Q: What does WC give for a carbon atom occupying a nitrogen lattice site in rhombohedral Ca₂N (R3̄m) (25% C)?
A: The DOS near EF (about ±0.4 eV) is 0.395 states/eV per atom.

Task: estimate the PET-OMAD-S (machine-learned potential) result for SnPbSi4C5Ge (Cm).
Answer: mean atomic volume 13.8 Å³/atom

Q: What does PBEsol give for an antimony atom occupying a niobium lattice site in hexagonal Nb₂CN (P6̄m2) (5.56% Sb)?
A: The DOS near EF (about ±0.4 eV) is 0.474 states/eV per atom.

Q: What does PBE give for orthorhombic InGa₂Al₂Sb₅(100) (Imm2) (8.9 Å film)?
A: The calculated min. direct gap is 0.789 eV.